Crystal	Space group	Case	Method	Remark	Result
monoclinic ZrO2	P21/c	C on O's site, threefold O site, charge -2, no free-carrier scattering, 1e20 defects/cm³, averaged over directions	r2SCAN + T-matrix and Boltzmann transport	this method missed its lab check on dopants that give free carriers; the defect's scattering is probably a little low; the host's anharmonic force constants fit less well than usual	κL (300 K, defect IFC perturbation only) 9.44 W m-1 K-1
Ru	P63/mmc, no. 194	ordered substitutional alloy with Os occupying 1/16 of the Ru sites, Ru15Os (P-6m2), uncharged cell, stretched in the [0001] direction with all other strains free to relax	DFT (PBEsol)	-	true tensile stress σ at ε = 1% 6.00 GPa; true tensile stress σ at ε = 2.5% 14.5 GPa; true tensile stress σ at ε = 5% 27.3 GPa; true tensile stress σ at ε = 7.5% 38.1 GPa; true tensile stress σ at ε = 10% 46.6 GPa; true tensile stress σ at ε = 10.3% 46.3 GPa